DFT results

Cd5S4Se (R3m) by HSE03 => min. optical phonon freq. at Γ (imag. as negative) 28.30 1/cm
Sc6Sn2C (scandium tin carbide) (Fm-3m) by DFT-r2SCAN => DOS within ~0.2 eV of E_F 1.039 states/eV per atom, G_Hill 47.71 GPa, Hill-averaged Young's modulus 119.6 GPa, second-order elastic constant C11 124.2 GPa, second-order elastic constant C12 59.36 GPa, second-order elastic constant C44 61.81 GPa
W-Ta-Nb-Mo compound WTaNbMo3 (Cmm2) by DFT-HSE06 => atomic volume 16 Å³/atom
face-centered cubic Ir by PET-OMAD-S (machine-learned potential) => polycrystalline longitudinal sound velocity 5.675 km s⁻¹, aggregate shear-wave velocity V_S 3.382 km s⁻¹, θ_D from elastic constants 462.1 K; vs experimental value: longitudinal speed of sound 5.38 km/s (298 K), transverse speed of sound 3.14 km/s (cubic, 0 K), Debye temperature 425 K (fcc, 0 K)
BaBi2O4 (barium bismuth oxide) (C2/m), -1.2% isotropic strain within the (100) plane by DFT (LDA) => atomic volume 18 Å³/atom
InZn2 (C2/m) by DFT-HSE06 => DOS within ~0.2 eV of E_F 0.265 states/eV per atom
TaNbSi3As (Cm) by DFT-HSE06 => calculated band gap E_g 0.0 eV
MgCd3Hg2Te6 (magnesium cadmium mercury telluride) (P3m1), +3.6% [1-100] uniaxial strain by MACE-MPA-0 (machine-learned potential) => energy relative to the unstrained structure 5.341 meV per atom, uniaxial stress (tension positive) 1.357 GPa
Y-Ni-Rh compound YNiRh (P-6m2) by DFT-HSE06 (remark: without LO-TO splitting) => highest Γ-point phonon frequency 299 1/cm
MgZnO2 (magnesium zinc oxide) (P-4m2), at 3 GPa by QSGW => calculated band gap E_g 5.7 eV; vs experimental value: Mg0.5Zn0.5O (alloy): band gap 4.5 eV (film)
Ru7Cu (Fm-3m) by DFT-r2SCAN (remark: doubtful) => DOS within ~0.2 eV of E_F 1.314 states/eV per atom
AlSbSe3 (C2/m) by MACE-MPA-0+D3(BJ) (machine-learned potential) => min. optical phonon freq. at Γ (imag. as negative) 31.40 1/cm
In2Ga2AsSbP2 (Pm) by MS2 => average electron effective mass 0.07 m_e
CaAu2Ga3 (P6/mmm) by DFT-PBEsol => atomic volume 19 Å³/atom
YTiO (yttrium titanium oxide) (P4/nmm) by DFT-HSE06 => atomic volume 15 Å³/atom
SnSi4C5 (I-4m2) by DFT-PBEsol => bulk elastic modulus 202 GPa
CaBO3 (P1) by HSE06+BSE => electron–hole binding energy of the lowest direct excitonic state 3.411 eV, n(589 nm) with excitonic effects 1.787
SrLaZn2Si2 (strontium lanthanum zinc silicide) (P-3m1) by DFT-r2SCAN => ab-plane electron-phonon resistivity at 300 K 52.52 μΩ cm, ρ_ph(300 K) along c 665.0 μΩ cm, e-ph coupling constant 0.350, electron mean free path λ (300 K) 4.487 nm
Pd-Pt-Au-Cu compound PdPtAuCu2 (Cm), at 5 GPa by DFT-PBEsol (remark: without LO-TO splitting) => highest Γ-point phonon frequency 225 1/cm
Mg2Cd5STe6 (R3m) by PET-OMat-S (machine-learned potential) => min. optical phonon freq. at Γ (imag. as negative) 16.38 1/cm
Sr2CaSnTe3Se (Pm) by DFT-PBEsol => bulk elastic modulus 40 GPa
Zr3S4Te2 (P3m1), biaxially strained by -3% in the (0001) plane, cell otherwise fixed by rVV10 => DOS within ~0.2 eV of E_F 0.306 states/eV per atom, energy relative to the unstrained structure 18.65 meV per atom, ⟨σ_∥⟩ (tension positive) -3.792 GPa
Co-Ni-Al-In compound Co4Ni2AlIn5 (I4/mmm) by HSEsol => atomic volume 14 Å³/atom
InGa5BAs7 (R3m), +3% uniaxial strain along [0001] by PET-OMAD-S+D3(BJ) (machine-learned potential) => energy relative to the unstrained structure 7.987 meV per atom, uniaxial stress (tension positive) 3.943 GPa
CdAu5Ag2 (Immm) by MACE-MPA-0 (machine-learned potential) => G_Hill 22.57 GPa, Hill-averaged Young's modulus 63.23 GPa, frequency of the highest optical mode at Γ in the computed cell 142.6 1/cm, energy relative to the composition-weighted average of Au3Ag and Cd3Ag in their Cmmm forms -55.23 meV per atom, isotropic Poisson ratio (VRH) 0.401, polycrystalline longitudinal sound velocity 3.023 km s⁻¹
SrAlAuS3 (strontium aluminum gold sulfide) (Cmcm) by DD-r²SCANH+SOC => calculated band gap E_g 2.7 eV
PdPtF6 (palladium platinum fluoride) (R-3), uniaxially strained by +1% along [0001], zero transverse strain by DFT-HSE06 (remark: doubtful: it relaxed to a cell whose proportions differ from the given one's by over 8%) => DOS within ~0.2 eV of E_F 0.546 states/eV per atom, energy relative to the unstrained structure 0.261 meV per atom, uniaxial stress (tension positive) 0.630 GPa
V-W compound VW (Cmmm) by r²SCAN+SOC => DOS within ~0.4 eV of E_F 0.919 states/eV per atom
Al3GaSb2Bi2 (Fmm2) by DFT-HSE06 => calculated direct band gap 0.773 eV
K3Na2AgTe3 (potassium sodium silver telluride) (Amm2) by BEEF-vdW => heat of formation -0.9 eV atom⁻¹
Al2AsBi (I-42d), on the lattice of Ga2AsBi by DFT (LDA) => calculated direct band gap 0.997 eV
Ba-La-Ni-Bi compound BaLaNi2Bi2 (P-3m1) by SevenNet-l3i5 (machine-learned potential) => G_Hill 16.39 GPa, Hill-averaged Young's modulus 44.63 GPa, second-order elastic constant C11 94.45 GPa, second-order elastic constant C12 65.14 GPa, second-order elastic constant C13 34.18 GPa, second-order elastic constant C33 58.98 GPa